Nb4CrMoB4 [P4/m, tetragonal], in the unit cell of Nb4CrFeB4 | DFT (LDA) | density of electronic states g(E) within roughly 0.2 eV on either side of the Fermi level: 0.323 states/eV per atom
TlPrS2 [R-3m], on the lattice of KPrS2 | PBEsol+SOC (remark: doubtful: the cells may be in different spin or electronic states, so their differences needn't come from the stated change) | density of electronic states g(E) within roughly 0.2 eV on either side of the Fermi level: 1.776 states/eV per atom